compound  case  theory  remark  result
a-SiO2 (4.1 OH/nm²)  reaction Ru(C6H6)(chd) → Ru(C6H6)* + chd (Ru(C6H6)(chd) = (benzene)(1,3-cyclohexadiene)ruthenium) at a full inhibitor layer of bis(dimethylamino)dimethylsilane (bound by SiMe2(NMe2)2 + H* → SiC4H12N* + C2H7N; 2.1 per nm²), 1.45 nm² cell  HSE06-D3(BJ)//r²SCAN+rVV10  not checked against measurements; includes a rearrangement of the surface; one patch of a glass that a learned potential made; the slab has a lower form  reaction energy (from the separated reactants to the separated products) 3.61 eV
the reaction NH2NH* → NH2* + NH* on Mo(110)  -  optB88-vdW//rev-vdW-DF2  not checked against measurements  reaction energy (each species adsorbed separately) -2.35 eV